{"formula": "α-quartz SiO₂", "case": "C–vacancy defect pair (C_{Si}–V_{O}), ground-state structure at each charge state q", "xc": "DD-r2SCAN", "remark": "depends on the cell's size; not checked against measurements", "relaxation volume for q = -1, E_F at the VBM [Å3]": -25.2, "charge-state -1 relaxation volume, Fermi level pinned to the conduction band edge [Å3]": -45.9}
{"formula": "c-BN", "case": "substitutional O on the N site, ground-state structure at each charge state q", "xc": "DD-r2SCAN", "remark": "not checked against measurements", "relaxation volume for q = -1, E_F at the VBM [Å3]": 4.7, "charge-state -1 relaxation volume, Fermi level pinned to the conduction band edge [Å3]": 4.1, "biaxial strain coefficient of the defect formation energy ((001) plane, tensile positive), lowest value over all orientations, charge state -1, Fermi energy at the valence-band edge [meV/%]": -208, "maximum dE_f/dε over defect orientations for biaxial tensile strain in the (001) plane, q = -1, E_F at the VBM [meV/%]": -146, "lowest slope of formation energy vs. tensile strain among defect orientations, uniaxial stress along [110], charge -1, Fermi level at the valence band maximum [meV/%]": -144, "max ∂E_form/∂ε for [110] uniaxial stress, tension positive, maximum taken over orientations, charge state q = -1, ε_F = VBM [meV/%]": -3}
{"formula": "CsCl-type RuAl", "case": "substitutional Au on the Al site", "xc": "r²SCAN", "remark": "not checked against measurements", "V_rel [Å3]": 5.0, "dE_f/dε for biaxial strain in the (001) plane, tension positive [meV/%]": -75, "strain derivative of the defect formation energy under uniaxial tension along [100] [meV/%]": -26}
{"formula": "AlN", "case": "substitutional Ti on the Al site, ground-state structure at each charge state q", "xc": "DD-r2SCAN", "remark": "not checked against measurements", "relaxation volume in charge state 0 [Å3]": 5.0, "slope of the defect formation energy versus biaxial strain in the (001) plane (tensile positive) for charge state 0 [meV/%]": -153, "strain derivative of the defect formation energy for uniaxial stress along [100] (tensile strain positive), charge state 0, minimum over defect orientations [meV/%]": -61, "rate of change of the formation energy with uniaxial-stress tensile strain along [100], q = 0, highest value over orientations [meV/%]": -43}
{"formula": "Mo2C", "sg": "Pbcn", "case": "H trapped at a vacancy of Mo, H next to 3 Mo and 1 C", "xc": "r²SCAN", "remark": "rough, from a coarse k-mesh", "V_rel [Å3]": -2.5}
{"formula": "fluorite CaF₂", "case": "F–H defect pair (Fᵢ–Hᵢ), ground-state structure at each charge state q", "xc": "HSE", "remark": "not checked against measurements", "relaxation volume for q = +1, E_F at the VBM [Å3]": 15.9, "charge-state +1 relaxation volume, Fermi level pinned to the conduction band edge [Å3]": 28.1}
{"formula": "WSi2", "sg": "I4/mmm", "case": "B migration by the interstitial mechanism, at the highest saddle for diffusion in three dimensions, B next to 2 Si and 2 W, host Si displaced off the lattice sites", "xc": "r²SCAN", "remark": "rough, from a coarse k-mesh", "V_rel [Å3]": 12.9}
{"formula": "MgO", "case": "B–B defect pair (B_{Mg}–B_{Mg}), ground-state structure at each charge state q", "xc": "HSE", "remark": "not checked against measurements", "relaxation volume for q = +2, E_F at the VBM [Å3]": 6.6, "charge-state +2 relaxation volume, Fermi level pinned to the conduction band edge [Å3]": 27.3, "biaxial strain coefficient of the defect formation energy ((001) plane, tensile positive), lowest value over all orientations, charge state +2, Fermi energy at the valence-band edge [meV/%]": -107, "maximum dE_f/dε over defect orientations for biaxial tensile strain in the (001) plane, q = +2, E_F at the VBM [meV/%]": -77, "lowest slope of formation energy vs. tensile strain among defect orientations, uniaxial stress along [110], charge +2, Fermi level at the valence band maximum [meV/%]": -97, "max ∂E_form/∂ε for [110] uniaxial stress, tension positive, maximum taken over orientations, charge state q = +2, ε_F = VBM [meV/%]": 21}
{"formula": "rutile GeO₂", "sg": "P4₂/mnm, #136", "case": "substitutional Cu on the Ge site, ground-state structure at each charge state q", "xc": "r²SCAN", "remark": "not checked against measurements", "relaxation volume in charge state 0 [Å3]": 2.2}
{"formula": "4H-SiC", "sg": "P63mc", "case": "Au on Si's site, in its lowest form at each charge", "xc": "HSE", "remark": "not checked against measurements", "relaxation volume for q = +1, E_F at the VBM [Å3]": 8.0, "charge-state +1 relaxation volume, Fermi level pinned to the conduction band edge [Å3]": 8.4, "rate of change of the formation energy with equibiaxial tensile strain in (001), charge +1, Fermi level at the top of the valence band [meV/%]": -208, "lowest slope of formation energy vs. tensile strain among defect orientations, uniaxial stress along [100], charge +1, Fermi level at the valence band maximum [meV/%]": -128, "max ∂E_form/∂ε for [100] uniaxial stress, tension positive, maximum taken over orientations, charge state q = +1, ε_F = VBM [meV/%]": -59}
{"formula": "HfSi₂", "sg": "Cmcm, #63", "case": "vacancy on the Hf sublattice", "xc": "r²SCAN", "ΔV_rel, 216-site supercell [Å3]": -7.3, "separation between the vacancy center and the closest silicon atom [angstrom]": 2.52}
{"formula": "hexagonal La₂O₃", "case": "vacancy on the La sublattice, ground-state structure at each charge state q", "xc": "DD-r2SCAN", "remark": "not checked against measurements", "relaxation volume for q = -3, E_F at the VBM [Å3]": 9.6, "charge-state -3 relaxation volume, Fermi level pinned to the conduction band edge [Å3]": 8.1, "rate of change of the formation energy with equibiaxial tensile strain in (001), charge -3, Fermi level at the top of the valence band [meV/%]": -171, "lowest slope of formation energy vs. tensile strain among defect orientations, uniaxial stress along [100], charge -3, Fermi level at the valence band maximum [meV/%]": -33, "max ∂E_form/∂ε for [100] uniaxial stress, tension positive, maximum taken over orientations, charge state q = -3, ε_F = VBM [meV/%]": -33}
{"formula": "bixbyite In₂O₃", "case": "N interstitial, minimum-energy geometry along the jump path", "xc": "GGA-PBEsol", "remark": "a rival form or path lies close; not checked against measurements", "relaxation volume for q = +3, E_F at the VBM [Å3]": 18.2, "charge-state +3 relaxation volume, Fermi level pinned to the conduction band edge [Å3]": 34.1}
{"formula": "NiSi", "sg": "Pnma, #62", "case": "substitutional Mn on the Ni site", "xc": "r²SCAN", "ΔV_rel, 192-site supercell [Å3]": 1.3, "d_min(defect–Si) [angstrom]": 2.25, "displacement of the Mn defect atom from its site center [angstrom]": 0.06, "Bader net charge of the manganese atom forming the defect [e]": 0.04, "μ_Mn of the defect atom (local, > 0 if aligned with the cell moment) [Bohr magnetons]": 1.48}
{"formula": "C", "sg": "Fd3̄m, #227", "case": "divacancy (V_{C}–V_{C}), ground-state structure at each charge state q", "xc": "DD-r2SCAN", "remark": "the spin is unsure", "relaxation volume in charge state 0 [Å3]": 0.4, "minimum dE_f/dε over defect orientations for biaxial tensile strain in the (001) plane, charge state 0 [meV/%]": -123, "(dE_f/dε_∥)_max over orientations, (001) biaxial strain, tension positive, q = 0 [meV/%]": 33, "strain derivative of the defect formation energy for uniaxial stress along [110] (tensile strain positive), charge state 0, minimum over defect orientations [meV/%]": -116, "rate of change of the formation energy with uniaxial-stress tensile strain along [110], q = 0, highest value over orientations [meV/%]": 55}
{"formula": "α-Al2O3", "sg": "R-3c", "case": "Y on Al's site next to a vacancy of Al, in the lowest form on its migration path", "xc": "GGA-PBEsol", "remark": "a rival form or path lies close; not checked against measurements", "relaxation volume for q = -3, E_F at the VBM [Å3]": 17.0, "charge-state -3 relaxation volume, Fermi level pinned to the conduction band edge [Å3]": -7.6}